At the LAK level, a neutral V_Te center (next to 4 Ni) in Ni₅AuTe₈ (space group I4̄m2, #119) (28-atom cell) shows a density of states within about 0.4 eV of the Fermi energy of 0.539 states/eV per atom. According to HISS, Ta5Rh (space group Cmmm) has a density of states within about 0.4 eV of the Fermi energy of 0.559 states/eV per atom. At the vdW-DF-C09 level, In₃Te₄ (space group R3̄m, #166) shows a density of states within about 0.4 eV of the Fermi energy of 0.262 states/eV per atom. According to PBEsol, CuPd₂Sc₃ (space group P4/mmm, #123) has a density of states within about 0.4 eV of the Fermi energy of 0.727 states/eV per atom.